When a Si vacancy with 2 N in place of 2 C beside it near the interface of nitrided SiO2 on the polar faces of 4H-SiC (3.2 Å into the 4H-SiC from interface 1, the Si face, (0001), of 4H-SiC against nitrided SiO2) is calculated with DFT-HSE06 (remark: one site in one model; this method missed its lab check), the thermodynamic transition level ε(-1/-2) relative to the 4H-SiC valence band maximum is 2.20 eV.